Simulation summary

EuZn2PAs in P3m1, (11-20) slab, 6.1 Å thick
functional: r2SCAN
remark: doubtful: it includes the strain energy of another functional's geometry
specific surface energy: 0.8 J m⁻²

Si2CGe in I-42d, (110) slab, 8.8 Å thick
functional: LAK
remark: doubtful: it includes the strain energy of another functional's geometry
specific surface energy: 1.6 J m⁻²

WTiO4 in P21/c, (001) surface, 4.9 Å film
functional: PET-OMat-S (machine-learned potential)
specific surface energy: 1.4 J m⁻²

Ti2CuAl3 in Cm, (010) slab, 7.7 Å thick
functional: EAM (force field)
specific surface energy: 1.2 J m⁻²

BaNCSCl in P21/m, (010) slab, 9.3 Å thick
functional: PBE
specific surface energy: 0.2 J m⁻²

fcc gold, (111) slab, 16.5 Å thick
functional: PBEsol
specific surface energy: 1.0 J m⁻²
lab value: Au (Fm-3m): mean surface energy = 1.4 J/m² (solid-vapor)

YSc2InN4 in I-4m2, (100) surface, 4.6 Å film
functional: revTPSS
remark: doubtful: it includes the strain energy of another functional's geometry
specific surface energy: 1.0 J m⁻²

Mg3Au in P63/mmc, (0001) slab, 12.7 Å thick
functional: revPBE+D3(BJ)
remark: doubtful: it includes the strain energy of another functional's geometry
specific surface energy: 1.4 J m⁻²

hcp Ag in P63/mmc, (0001) surface, 9.5 Å film
functional: EAM (force field)
specific surface energy: 0.9 J m⁻²
lab value: Ag (Fm-3m): mean surface energy = 1.14 J/m² (crystal-vapour)

zirconium disilicide in Fddd, (001) slab, 6.7 Å thick
functional: RPBE
remark: doubtful: it includes the strain energy of another functional's geometry
specific surface energy: 1.5 J m⁻²

LaAu2Si2 in I4/mmm, (100) surface, 6.6 Å film
functional: PBE
specific surface energy: 1.1 J m⁻²

CsRbF2 in R-3m, (11-20) surface, 4.2 Å film
functional: PET-OMAD-S (machine-learned potential)
specific surface energy: 0.2 J m⁻²